the gas-phase dissociative ionization e⁻ + GaMe2(OCH2CF3) → GaMe(OCH2CF3) + CH3⁺ + 2 e⁻ by r²SCAN-D4//ωB97X-D3(BJ) (remark: not checked against measurements) → 0 K thermochemical threshold energy 13.12 eV
amorphous InGaZnO4 with 6.9 OH per nm², reaction O-H* + SiH3(NiPr2) → O-SiH3* + HNiPr2 (first ligand exchange), 1.16 nm² cell by transition-state theory on HSE06-D3(BJ)//r²SCAN+rVV10 (remark: r2SCAN+rVV10 missed its lab check on barriers; a higher saddle may lie on the way; one patch of a glass that a learned potential made) → log10 of the rate coefficient in s⁻¹ for crossing the barrier out of the adsorbed state at 100 °C 3.2, log10 of the rate coefficient in s⁻¹ for crossing the barrier out of the adsorbed state at 200 °C 5.1, log10 of the rate coefficient in s⁻¹ for crossing the barrier out of the adsorbed state at 300 °C 6.4, log10 of the rate coefficient in s⁻¹ for crossing the barrier out of the adsorbed state at 400 °C 7.2
Ni3Sn (No. 59), with b the longer of the a and b axes by RPBE + Boltzmann transport (remark: the same calculation in r2SCAN missed its lab check) → electrical resistivity due to phonon scattering at 373 K, current along a 10.1 μΩ cm, ρph along the b axis at 373 K 14.0 μΩ cm, ρc(373 K), phonon-limited 11.1 μΩ cm, orientationally averaged phonon-limited resistivity at 373 K 11.5 μΩ cm
CH2C(CH2)CHO* → CH2C(CH2)CO* + H* on Ru(10-11) by r²SCAN+rVV10//rev-vdW-DF2 (remark: the same calculation in rev-vdW-DF2 missed its lab check) → intrinsic activation energy of the surface step, from the adsorbed reactant 0.48 eV